Crystal, Symmetry, Method, Remark, Formation energy [eV/atom]
zirconium diantimonide, "Fddd, No. 70", rSCAN, doubtful: it includes the strain energy of another functional's geometry, -0.44
Ca2BiNbO6, Pmm2, LDA, doubtful: it includes the strain energy of another functional's geometry, -2.62
EuCdSTe, R3m, PET-OMat-S (machine-learned potential), -, -1.11
SiSH2, "P4/mmm, No. 123", PBE, -, 0.18
CsFeMo2O8, "P-3m1, No. 164", PBE+U, -, -2.10
RuCo2NiSi8, "P2/m, No. 10", PBE, -, -0.40
BaHfGeCl, R3m, PBEsol, -, -0.99
TaVS5, "I4mm, No. 107", PBEsol, -, -0.41